Simulation summary

According to transition-state theory on r²SCAN+rVV10, the reaction HfCl4 → HfCl3* + Cl* (opening one of the surface's Si-O bonds) on SiO2 (amorphous, 4.1 surface F per nm²) (1.45 nm² cell, gas at 10 Pa) (remark: this method missed its lab check on sticking probabilities; one patch of a glass that a learned potential made; the product can fall back, so it assumes a further step that takes 1 s; the slab has a lower form; with estimated vibrations) has a log10(r_net / s⁻¹) per site at 150 °C, competing reactions neglected of -8.2, a log10(r_net / s⁻¹) per site at 250 °C, competing reactions neglected of -8.8, a log10(r_net / s⁻¹) per site at 350 °C, competing reactions neglected of -9.5 and a log10(r_net / s⁻¹) per site at 450 °C, competing reactions neglected of -10.0.